* Ag2SeO3 (#8): r2SCAN meta-GGA mean electron mass 2.07 electron masses
* BiSI (P3m1): r²SCAN+D4 mean electron mass 1.47 electron masses